Calculated properties

Formula; Case; Theory; Remark; Nuclear quadrupole coupling constant C_Q of ¹⁷O [MHz]
a-InGaZnO4 obtained at a quenching rate of 3 K ps⁻¹; "O atom (bonded to 2 In and 2 Ga; to 1 In and 2 Ga without the defect; 3.13 Å from the defect) at an O vacancy holding one H (charge +1; as H on metal; the missing O was bonded to 2 In, 1 Ga and 1 Zn; nearest metals In at 2.1 Å, Zn at 2.2 Å, Ga at 2.2 Å, In at 2.8 Å and Ga at 3.3 Å)"; HSE06 on r²SCAN geometries; "such values missed their lab check; a learned potential made the glass; includes a lasting rearrangement of the glass"; 2.72